Simulation summary

In5N4P (11-20) (#160) (t_film = 7.2 Å) was studied in r2SCAN meta-GGA, where its γ_surf equals 1.00 J/m².